Computed values

BEEF-vdW gives the point defect As_Pd in MnP-type PdSi (1 in 16) (remark: doubtful: it includes the strain energy of another functional's geometry) an energy of substitution of 2.9 eV.

PBEsol gives Be2Zn3SSe4 (Cm) (remark: without LO-TO splitting) a highest phonon wavenumber at q = 0 (without LO–TO splitting) of 536 1/cm.

r2SCAN gives the neutral point defect Vac_S (next to 5 Pb and 1 Sn) in Pb6CdSnS8 (P2/m) (32-atom cell, from the pure elements) a formation energy of 2.4 eV.

r2SCAN gives IrNi5 (Cm) a longitudinal wave speed cL in a polycrystal of 5.444 km s⁻¹, a transverse sound velocity vt of the polycrystalline aggregate of 2.737 km s⁻¹ and a Debye temperature ΘD from the average sound velocity of 407.1 K.

PET-OMat-S (machine-learned potential) predicts that Ta6Ir5Ru3Al2 (I4mm) (remark: doubtful: the cell and its end members may not have kept one structure) has a ΔH_mix relative to Ta3Ru4Al (P4/mmm) and Ta3Ir4Al (P4/mmm) of 23.11 meV/atom.

HSE06 predicts that the neutral point defect Au_Ag (site 6 of 7) in AuAg14Zn (Amm2) (32-atom cell) has a density of states within about 0.4 eV of the Fermi energy of 0.216 states/eV per atom.

r2SCAN gives the neutral point defect Vac_Co (next to 10 Co and 2 Pt) in Co8Pt (I4/mmm) (27-atom cell) a mean outward relaxation of the nearest neighbours around the defect of -0.004 Å and a displacement d_max of the most displaced host atom of 0.089 Å.

r2SCAN gives Hf3V3Ag4 (Amm2) a formation enthalpy of 0.1 eV/atom.

HSE06 predicts that the neutral point defect Vac_Ga in ZrPtGa (P63/mmc) (36-atom cell) has a density of states within about 0.4 eV of the Fermi energy of 0.535 states/eV per atom.

vdW-DF-C09 gives the neutral point defect Vac_Pt in Ir3PtGe4 (Pm) (32-atom cell, from the pure elements) (remark: doubtful: it includes the strain energy of another functional's geometry) a formation energy of 1.4 eV.

r2SCAN predicts that a (1 1 0) slab of VCrRuGa (F-43m) (6.3 Å film) (remark: doubtful: it includes the strain energy of another functional's geometry) has a surface formation energy of 2.1 J/m2.

HSE06 predicts that the (11-20) surface of Ir2Co3Ag (P3m1) (8.0 Å film) has a magnetic moment of 1.2 μB/atom.